r²SCAN+rVV10 run on Tl3Bi2MnTe6 (C2/m) finished: calculated band gap with spin-orbit coupling = 0.00 eV
r2SCAN run on Tl₃Cd₂SnF₉ (P3̄m1, no. 164) finished: volume = 18 Å³/atom
r2SCAN run on Mg14ZnAl (P-6m2) finished: bulk modulus = 43 GPa
r2SCAN run on FeNi₄Ir (Cmmm, no. 65) finished: magnetisation = 1.14 T, spin polarisation at Fermi level = -41 %
r2SCAN run on K₂BaAm₂O₇ (I4/mmm, no. 139) finished: electron mass (in the ab plane) = 2.8 m_e
r²SCAN shifted to the HSE06 gap + SOC run on Bi₂BrF₅ (Immm, no. 71) finished: onset of direct absorption at 1 per μm = 3.67 eV, calculated onset above band gap = 0.02 eV, onset of direct absorption at 10 per μm = 3.86 eV, direct absorption at 589 nm = 0.00 per μm, efficiency of an ideal solar cell 0.5 μm thick by direct absorption = 0.6 %
r²SCAN+rVV10 shifted to the HSE06 gap run on C₂₀H₄₀N₄P₂ (P1̄, no. 2) finished: onset of direct absorption at 1 per μm = 3.79 eV, calculated onset above band gap = 0.01 eV, onset of direct absorption at 10 per μm = 3.84 eV, direct absorption at 589 nm = 0.00 per μm, efficiency of an ideal solar cell 0.5 μm thick by direct absorption = 0.3 %
r2SCAN run on Ag₅SiO₄ (Pnnm, no. 58) finished: energy above hull = 8 meV/atom, cohesive energy = 4.04 eV/atom, density = 7.40 g/cm³
r²SCAN+rVV10 run on Na₄HgBr₄ (I4/m, no. 87) finished: hole mass (in the ab plane) = 4.6 m_e, hole mass (along c) = 6.1 m_e
r²SCAN+rVV10 run on C₆H₈N₃O₉PPb (P1̄, no. 2) finished: electrons per atom (filled shells, P 3p) = 1.3, band centre from the valence band top (filled shells, P 3p) = -5.11 eV, electrons per atom (filled shells, O 2p) = 4.6, band centre from the valence band top (filled shells, O 2p) = -2.95 eV, electrons per atom (filled shells, N 2p) = 2.4, band centre from the valence band top (filled shells, N 2p) = -7.05 eV
r2SCAN run on LaSc₃Al₄ (Pmma, no. 51) finished: interband ε2 (0.5 eV) = 40, interband ε2 (0.75 eV) = 40, interband ε2 (1 eV) = 34, interband ε2 (1.25 eV) = 31, interband ε2 (1.5 eV) = 28, interband ε2 (2 eV) = 23
r²SCAN+rVV10 run on CsKCa₂Bi₂ (P4mm, no. 99) finished: volume = 42 Å³/atom